* Ti$_{3}$SrBa$_{2}$O$_{9}$ (Cmmm), under an applied pressure of 20 GPa: rigid-ion Morse (force field) volume per atom 11.4 Å3/atom
* AlMnLu$_{2}$ (Pbcm): DFT-PBE volume per atom 21.5 Å3/atom